Relaxed structures from a DFT study of atomic Al adsorbed on Al/Rh-terminated RhAl(110) precovered with 8.9 O per nm²

They can include metastable forms and reference structures, such as a clean host or a free molecule. Learned potentials proposed many of the starting structures, and made any amorphous part.

A slab (Al33O9Rh32), relaxed in rev-vdW-DF2 with the first 32 atoms held:
74
Lattice="10.3569 0 0 -3.4523 9.7646 0 0 0 22.5" pbc="T T F"
Rh 0.863 1.221 6
Al 3.452 1.221 6
Rh 6.042 1.221 6
Al 8.631 1.221 6
Al 0 3.662 6
Rh 2.589 3.662 6
Al 5.178 3.662 6
Rh 7.768 3.662 6
Rh -0.863 6.103 6
Al 1.726 6.103 6
Rh 4.315 6.103 6
Al 6.905 6.103 6
Al -1.726 8.544 6
Rh 0.863 8.544 6
Al 3.452 8.544 6
Rh 6.042 8.544 6
Al 0 0 8.114
Rh 2.589 0 8.114
Al 5.178 0 8.114
Rh 7.768 0 8.114
Rh -0.863 2.441 8.114
Al 1.726 2.441 8.114
Rh 4.315 2.441 8.114
Al 6.905 2.441 8.114
Al -1.726 4.882 8.114
Rh 0.863 4.882 8.114
Al 3.452 4.882 8.114
Rh 6.042 4.882 8.114
Rh -2.589 7.324 8.114
Al 0 7.324 8.114
Rh 2.589 7.324 8.114
Al 5.179 7.324 8.114
Rh 0.874 1.202 10.175
Al 3.446 1.239 10.2
Rh 6.046 1.209 10.222
Al 8.641 1.213 10.204
Al -0.009 3.674 10.204
Rh 2.561 3.658 10.214
Al 5.14 3.689 10.191
Rh 7.78 3.662 10.222
Rh -0.865 6.109 10.187
Al 1.723 6.105 10.223
Rh 4.309 6.13 10.214
Al 6.885 6.102 10.2
Rh 0.856 8.544 10.187
Al 3.437 8.548 10.204
Rh 6.063 8.54 10.176
Al -1.736 8.551 10.207
Rh 2.621 0.019 12.127
Rh -0.817 2.445 12.146
Rh 0.809 4.921 12.144
Rh 7.761 7.287 12.128
Rh 2.535 7.361 12.144
Rh 4.326 9.719 12.146
Rh 4.279 2.528 12.157
Rh 5.947 4.887 12.157
Al 7.073 2.322 12.403
Al -3.384 9.715 12.57
Al 5.272 0.122 12.708
Al 8.545 4.751 12.708
Al -0.017 7.336 12.659
Al 1.858 2.577 12.781
Al 5.095 7.154 12.783
O 0.662 1.408 13.44
O 5.795 8.672 13.442
O -1.167 6.226 13.51
O 0.642 8.792 13.512
O 5.793 1.628 13.739
O 7.299 3.758 13.74
O 1.959 4.082 13.751
O 3.709 6.556 13.751
Al 3.542 4.818 13.957
Al 5.698 3.293 14.397
O 4.511 4.133 15.246

A slab (Al32O9Rh32), relaxed in rev-vdW-DF2 with the first 32 atoms held:
73
Lattice="10.3569 0 0 -3.4523 9.7646 0 0 0 22.5" pbc="T T F"
Rh 0.863 1.221 6
Al 3.452 1.221 6
Rh 6.042 1.221 6
Al 8.631 1.221 6
Al 0 3.662 6
Rh 2.589 3.662 6
Al 5.178 3.662 6
Rh 7.768 3.662 6
Rh -0.863 6.103 6
Al 1.726 6.103 6
Rh 4.315 6.103 6
Al 6.905 6.103 6
Al -1.726 8.544 6
Rh 0.863 8.544 6
Al 3.452 8.544 6
Rh 6.042 8.544 6
Al 0 0 8.114
Rh 2.589 0 8.114
Al 5.178 0 8.114
Rh 7.768 0 8.114
Rh -0.863 2.441 8.114
Al 1.726 2.441 8.114
Rh 4.315 2.441 8.114
Al 6.905 2.441 8.114
Al -1.726 4.882 8.114
Rh 0.863 4.882 8.114
Al 3.452 4.882 8.114
Rh 6.042 4.882 8.114
Rh -2.589 7.324 8.114
Al 0 7.324 8.114
Rh 2.589 7.324 8.114
Al 5.179 7.324 8.114
Rh 0.86 1.223 10.209
Al 3.45 1.226 10.199
Rh 6.061 1.187 10.185
Al 8.619 1.229 10.23
Al -0.002 3.668 10.23
Rh 2.568 3.666 10.174
Al 5.183 3.659 10.17
Rh 7.806 3.655 10.185
Rh -0.849 6.104 10.202
Al 1.729 6.101 10.217
Rh 4.304 6.121 10.174
Al 6.899 6.103 10.199
Rh 0.866 8.53 10.203
Al 3.446 8.544 10.23
Rh 6.038 8.546 10.21
Al -1.739 8.553 10.207
Rh -0.834 2.421 12.144
Rh 4.349 2.454 12.086
Rh 6.041 4.846 12.086
Rh 0.901 4.888 12.15
Rh -2.576 7.293 12.137
Rh 2.597 7.286 12.15
Rh 4.344 9.744 12.144
Rh -0.831 9.762 12.137
Al 5.254 0.078 12.639
Al 8.582 4.784 12.639
Al 0.033 7.301 12.59
Al -3.4 9.726 12.586
Al 1.823 2.471 12.663
Al 5.184 7.223 12.664
O 0.719 1.343 13.501
O -1.087 6.216 13.472
O 5.875 8.642 13.503
O 0.68 8.719 13.474
O 2.216 3.935 13.635
Al 3.836 4.611 13.632
O 3.933 6.364 13.635
O 6.439 0.938 13.671
Al 6.56 2.685 13.659
O 8.167 3.381 13.672
O 5.193 3.653 14.245
